## TmCo4B4 (P42/nmc)
DFT-r2SCAN results
minimum B–B interatomic distance: 1.75 Å
nearest-neighbour Co–B distance: 2.03 Å
nearest-neighbour Tm–Co distance: 2.79 Å

## CaPdPb (P-62m)
DFT-r2SCAN results
B0: 65 GPa

## CuO (P42/mmc)
DFT-r2SCAN results
number of 3d electrons per copper atom in filled states: 9.2
Cu 3d-band center vs. VBM (occupied states): -3.06 eV
number of 2p electrons per oxygen atom in filled states: 5.1
O 2p-band center vs. VBM (occupied states): -4.61 eV

## AgTa4S8 (P63/mmc)
DFT-r2SCAN results
number of 4d electrons per silver atom in filled states: 9.8
barycentre of the filled part of the Ag 4d band referenced to the Fermi energy: -3.84 eV
number of 5d electrons per tantalum atom in filled states: 3.9
number of 3p electrons per sulfur atom in filled states: 4.5
barycentre of the filled part of the S 3p band referenced to the Fermi energy: -3.64 eV